{"formula": "product complex of the gas-phase abstraction Co(tmeda)Cl2 + NH2 → Co(CH3N(CH3)CH2CHN(CH3)CH3)Cl2 + NH3", "case": "triplet; tmeda: tetramethylethylenediamine", "xc": "ωB97X-D3(BJ)", "remark": "spin-contaminated", "S_rel (298 K, 1 bar, separated reactants as zero) [J/(mol K)]": -121.7, "d(Co–N) of the additional bond between the reactants [angstrom]": 2.18, "bond order (Mayer) of the additional Co···N bonding interaction between the reactants": 0.35, "net charge of the first reactant fragment from Hirshfeld population analysis [e]": -0.06, "integrated spin density on the atoms of reactant 1": 1.96}
{"formula": "the reactant complex of the gas-phase abstraction Ru(C2H5)Cp(CO)2 + Br → Ru(CH3CH)Cp(CO)2 + HBr", "case": "doublet", "xc": "ωB97X-D3(BJ)", "S_rel (298 K, 1 bar, separated reactants as zero) [J/(mol K)]": -125.2, "d(Ru–Br) of the additional bond between the reactants [angstrom]": 2.92, "bond order (Mayer) of the additional Ru···Br bonding interaction between the reactants": 0.55, "net charge of the first reactant fragment from Hirshfeld population analysis [e]": 0.34, "integrated spin density on the atoms of reactant 1": 0.59}
{"formula": "the product complex of the gas-phase abstraction Al(C2H5)3 + O → Al(CH3CH)(C2H5)2 + OH", "case": "triplet", "xc": "ωB97X-D3(BJ)", "S_rel (298 K, 1 bar, separated reactants as zero) [J/(mol K)]": -91.6, "d(Al–O) of the additional bond between the reactants [angstrom]": 1.72, "bond order (Mayer) of the additional Al···O bonding interaction between the reactants": 1.16, "net charge of the first reactant fragment from Hirshfeld population analysis [e]": 0.42, "integrated spin density on the atoms of reactant 1": 1.97}
{"formula": "TiBr3···GeH3Br product complex formed by gas-phase abstraction from TiBr4 by GeH3", "case": "doublet", "xc": "ωB97X-D3(BJ)", "S_rel (298 K, 1 bar, separated reactants as zero) [J/(mol K)]": -125.4, "net charge of the first reactant fragment from Hirshfeld population analysis [e]": -0.27, "integrated spin density on the atoms of reactant 1": 0.99}
{"formula": "complex of the products Sc(N(CH3)2)Br2 and Al(N(CH3)2)2Br formed in the gas-phase ligand exchange of ScBr3 with Al(N(CH3)2)3", "case": "singlet", "xc": "ωB97X-D3(BJ)", "S_rel (298 K, 1 bar, separated reactants as zero) [J/(mol K)]": -197.3, "d(Sc–N) of the additional bond between the reactants [angstrom]": 2.13, "bond order (Mayer) of the additional Sc···N bonding interaction between the reactants": 0.61, "net charge of the first reactant fragment from Hirshfeld population analysis [e]": -0.23}
{"formula": "an intermediate of the gas-phase ligand exchange TaI5 + BCl3 → TaClI4 + BCl2I", "case": "singlet, with both the old and the new bonds", "xc": "ωB97X-D3(BJ)", "S_rel (298 K, 1 bar, separated reactants as zero) [J/(mol K)]": -161.5, "net charge of the first reactant fragment from Hirshfeld population analysis [e]": 0.18}
{"formula": "intermediate in the gas-phase ligand metathesis B(CH2CH3)(CH3)2 + Zn(C2H5)2 → B(CH2CH3)2(CH3) + Zn(C2H5)(CH3)", "case": "singlet, with both the old and the new bonds", "xc": "ωB97X-D3(BJ)", "S_rel (298 K, 1 bar, separated reactants as zero) [J/(mol K)]": -208.5, "d(B–Zn) of the additional bond between the reactants [angstrom]": 2.12, "bond order (Mayer) of the additional B···Zn bonding interaction between the reactants": 0.17, "d(H–Zn) of the additional bond between the reactants [angstrom]": 2.08, "bond order (Mayer) of the additional H···Zn bonding interaction between the reactants": 0.12, "d(C–Zn) of the additional bond between the reactants [angstrom]": 2.32}
{"formula": "reactant complex of the gas-phase protolysis MoOCl3 + CH3CH(CH3)OH → MoO(CH3CH(CH3)O)Cl2 + HCl", "case": "doublet", "xc": "ωB97X-D3(BJ)", "S_rel (298 K, 1 bar, separated reactants as zero) [J/(mol K)]": -188.7, "net charge of the first reactant fragment from Hirshfeld population analysis [e]": -0.25, "integrated spin density on the atoms of reactant 1": 0.98}
{"formula": "reactant-side complex (gas-phase protolysis, RuOF4 + HCOOH → RuO(HCOO)F3 + HF)", "case": "singlet", "xc": "ωB97X-D3(BJ)", "S_rel (298 K, 1 bar, separated reactants as zero) [J/(mol K)]": -166.8, "net charge of the first reactant fragment from Hirshfeld population analysis [e]": -0.15}
{"formula": "complex of WH(O)F3 with GeH3F formed when WOF4 and GeH4 exchange ligands in the gas phase", "case": "singlet", "xc": "ωB97X-D3(BJ)", "S_rel (298 K, 1 bar, separated reactants as zero) [J/(mol K)]": -116.1, "net charge of the first reactant fragment from Hirshfeld population analysis [e]": -0.24}
{"formula": "product-side complex in the gas-phase protolytic ligand exchange HfF4 + HBr → HfBrF3 + HF", "case": "singlet", "xc": "ωB97X-D3(BJ)", "S_rel (298 K, 1 bar, separated reactants as zero) [J/(mol K)]": -114.5, "net charge of the first reactant fragment from Hirshfeld population analysis [e]": -0.03}
{"formula": "complex of SiH2(OCH3)2 with AlH2(CH3O) formed when SiH(OCH3)3 and AlH3 exchange ligands in the gas phase", "case": "singlet", "xc": "ωB97X-D3(BJ)", "S_rel (298 K, 1 bar, separated reactants as zero) [J/(mol K)]": -167.5, "d(O–Al) of the additional bond between the reactants [angstrom]": 1.86, "bond order (Mayer) of the additional O···Al bonding interaction between the reactants": 0.59, "net charge of the first reactant fragment from Hirshfeld population analysis [e]": 0.03}
{"formula": "the product complex of the gas-phase ligand exchange MoOCl4 + Ga(CH3)3 → MoO(CH3)Cl3 + Ga(CH3)2Cl", "case": "singlet", "xc": "ωB97X-D3(BJ)", "S_rel (298 K, 1 bar, separated reactants as zero) [J/(mol K)]": -175.3, "d(Cl–Ga) of the additional bond between the reactants [angstrom]": 2.40, "bond order (Mayer) of the additional Cl···Ga bonding interaction between the reactants": 0.45, "net charge of the first reactant fragment from Hirshfeld population analysis [e]": -0.07}
{"formula": "the reactant complex of the gas-phase insertion CuI + SiF2 → Cu(SiF2I)", "case": "singlet", "xc": "ωB97X-D3(BJ)", "S_rel (298 K, 1 bar, separated reactants as zero) [J/(mol K)]": -144.1, "net charge of the first reactant fragment from Hirshfeld population analysis [e]": -0.15}
{"formula": "intermediate in the gas-phase ligand metathesis Ta(CH3)3Cl2 + Zn(C2H5)2 → Ta(C2H5)(CH3)2Cl2 + Zn(C2H5)(CH3)", "case": "singlet, with both the old and the new bonds, off the path", "xc": "ωB97X-D3(BJ)", "S_rel (298 K, 1 bar, separated reactants as zero) [J/(mol K)]": -194.4, "d(Cl–Zn) of the additional bond between the reactants [angstrom]": 2.29, "bond order (Mayer) of the additional Cl···Zn bonding interaction between the reactants": 0.64, "net charge of the first reactant fragment from Hirshfeld population analysis [e]": -0.13}
{"formula": "pre-reactive complex of the abstraction IrH(CO)4 + NH2 → Ir(CO)4 + NH3 in the gas phase", "case": "doublet", "xc": "ωB97X-D3(BJ)", "S_rel (298 K, 1 bar, separated reactants as zero) [J/(mol K)]": -103.9, "net charge of the first reactant fragment from Hirshfeld population analysis [e]": 0.01, "integrated spin density on the atoms of reactant 1": 0.05}
{"formula": "Ta(CH2)(CH3)2Cl2···CHF3 product complex formed by gas-phase abstraction from Ta(CH3)3Cl2 by CF3", "case": "doublet", "xc": "ωB97X-D3(BJ)", "S_rel (298 K, 1 bar, separated reactants as zero) [J/(mol K)]": -125.0, "net charge of the first reactant fragment from Hirshfeld population analysis [e]": 0.05, "integrated spin density on the atoms of reactant 1": 1.00}
{"formula": "the reactant complex of the gas-phase ligand exchange BCl3 + Si(CH3)3(N(CH3)2) → BCl2N(CH3)2 + SiCl(CH3)3", "case": "singlet", "xc": "ωB97X-D3(BJ)", "S_rel (298 K, 1 bar, separated reactants as zero) [J/(mol K)]": -211.0, "net charge of the first reactant fragment from Hirshfeld population analysis [e]": -0.35}
{"formula": "the product complex of the gas-phase ligand exchange Hf(CH3O)4 + Zn(C2H5)2 → Hf(C2H5)(CH3O)3 + Zn(C2H5)(CH3O)", "case": "singlet", "xc": "ωB97X-D3(BJ)", "S_rel (298 K, 1 bar, separated reactants as zero) [J/(mol K)]": -185.5, "d(O–Zn) of the additional bond between the reactants [angstrom]": 1.98, "bond order (Mayer) of the additional O···Zn bonding interaction between the reactants": 0.37, "net charge of the first reactant fragment from Hirshfeld population analysis [e]": -0.08}
{"formula": "reactant complex of the gas-phase protolysis TaH2(CH3O)Cp2 + CH3OH → TaH(CH3O)2Cp2 + H2", "case": "singlet", "xc": "ωB97X-D3(BJ)", "S_rel (298 K, 1 bar, separated reactants as zero) [J/(mol K)]": -150.7, "net charge of the first reactant fragment from Hirshfeld population analysis [e]": 0.10}
{"formula": "intermediate of the gas-phase ligand exchange MnCp2 + Al(CH3)3 → Mn(CH3)Cp + Al(CH3)2Cp", "case": "sextet, with both the old and the new bonds", "xc": "ωB97X-D3(BJ)", "remark": "a ground state's spin is unsure", "S_rel (298 K, 1 bar, separated reactants as zero) [J/(mol K)]": -184.5}
{"formula": "reactant-side complex (gas-phase protolysis, WO2Cl2 + H2O2 → WO2(OOH)Cl + HCl)", "case": "singlet", "xc": "ωB97X-D3(BJ)", "S_rel (298 K, 1 bar, separated reactants as zero) [J/(mol K)]": -156.4, "net charge of the first reactant fragment from Hirshfeld population analysis [e]": -0.10}
{"formula": "reactant complex of the gas-phase abstraction Ni(tmeda)Cl2 + Cl → Ni(CH3N(CH3)CH2CHN(CH3)CH3)Cl2 + HCl", "case": "doublet; tmeda: tetramethylethylenediamine", "xc": "ωB97X-D3(BJ)", "remark": "spin-contaminated", "S_rel (298 K, 1 bar, separated reactants as zero) [J/(mol K)]": -151.3, "d(Ni–Cl) of the additional bond between the reactants [angstrom]": 2.20, "bond order (Mayer) of the additional Ni···Cl bonding interaction between the reactants": 0.83, "net charge of the first reactant fragment from Hirshfeld population analysis [e]": 0.25, "integrated spin density on the atoms of reactant 1": 1.01}
{"formula": "prereaction complex for the ligand exchange MoCl5(g) + In(CH3)3(g) → Mo(CH3)Cl4(g) + In(CH3)2Cl(g)", "case": "doublet", "xc": "ωB97X-D3(BJ)", "S_rel (298 K, 1 bar, separated reactants as zero) [J/(mol K)]": -174.0, "net charge of the first reactant fragment from Hirshfeld population analysis [e]": 0.22, "integrated spin density on the atoms of reactant 1": 0.99}
{"formula": "reactant complex of the gas-phase abstraction Mo((CH3)3CN)2(N(CH3)2)2 + CH3 → Mo((CH3)3CN)2(CH3NCH2)(N(CH3)2) + CH4", "case": "doublet", "xc": "ωB97X-D3(BJ)", "S_rel (298 K, 1 bar, separated reactants as zero) [J/(mol K)]": -114.6, "net charge of the first reactant fragment from Hirshfeld population analysis [e]": 0.00, "integrated spin density on the atoms of reactant 1": 0.04}
{"formula": "the reactant complex of the gas-phase ligand exchange Nb(CH3)2Cl3 + Al(CH3)3 → Nb(CH3)3Cl2 + Al(CH3)2Cl", "case": "singlet", "xc": "ωB97X-D3(BJ)", "S_rel (298 K, 1 bar, separated reactants as zero) [J/(mol K)]": -161.3, "net charge of the first reactant fragment from Hirshfeld population analysis [e]": 0.23}
{"formula": "prereaction complex for the ligand exchange TaH2F3(g) + BH3(g) → TaH3F2(g) + BH2F(g)", "case": "singlet", "xc": "ωB97X-D3(BJ)", "S_rel (298 K, 1 bar, separated reactants as zero) [J/(mol K)]": -158.4, "d(Ta–B) of the additional bond between the reactants [angstrom]": 2.24, "bond order (Mayer) of the additional Ta···B bonding interaction between the reactants": 0.61, "d(Ta–H) of the additional bond between the reactants [angstrom]": 2.05, "bond order (Mayer) of the additional Ta···H bonding interaction between the reactants": 0.31, "d(H–B) of the additional bond between the reactants [angstrom]": 1.25}
{"formula": "product-side complex in the gas-phase protolytic ligand exchange AlCl2F + HF → AlClF2 + HCl", "case": "singlet", "xc": "ωB97X-D3(BJ)", "S_rel (298 K, 1 bar, separated reactants as zero) [J/(mol K)]": -112.2, "net charge of the first reactant fragment from Hirshfeld population analysis [e]": 0.13}
{"formula": "reactant-side complex (gas-phase protolysis, Ta(OH)2Cl3 + H2O → Ta(OH)3Cl2 + HCl)", "case": "singlet", "xc": "ωB97X-D3(BJ)", "S_rel (298 K, 1 bar, separated reactants as zero) [J/(mol K)]": -137.5, "net charge of the first reactant fragment from Hirshfeld population analysis [e]": -0.21}
{"formula": "an intermediate of the gas-phase ligand exchange YCl3 + SiH2Cl2 → YHCl2 + SiHCl3", "case": "singlet, with both the old and the new bonds", "xc": "ωB97X-D3(BJ)", "S_rel (298 K, 1 bar, separated reactants as zero) [J/(mol K)]": -166.6, "d(Y–Cl) of the additional bond between the reactants [angstrom]": 2.68, "bond order (Mayer) of the additional Y···Cl bonding interaction between the reactants": 0.45, "d(Y–Si) of the additional bond between the reactants [angstrom]": 2.99, "bond order (Mayer) of the additional Y···Si bonding interaction between the reactants": 0.16, "net charge of the first reactant fragment from Hirshfeld population analysis [e]": 0.02}
{"formula": "product-side complex in the gas-phase protolytic ligand exchange Nb(CH3O)5 + HCl → Nb(CH3O)4Cl + CH3OH", "case": "singlet", "xc": "ωB97X-D3(BJ)", "S_rel (298 K, 1 bar, separated reactants as zero) [J/(mol K)]": -150.0, "net charge of the first reactant fragment from Hirshfeld population analysis [e]": 0.16}
{"formula": "the product complex of the gas-phase protolysis Ru(C2H5)Cp(CO)2 + PH3 → Ru(C2H5)(PH2)(CO)2 + CpH", "case": "singlet", "xc": "ωB97X-D3(BJ)", "S_rel (298 K, 1 bar, separated reactants as zero) [J/(mol K)]": -162.6, "net charge of the first reactant fragment from Hirshfeld population analysis [e]": 0.14}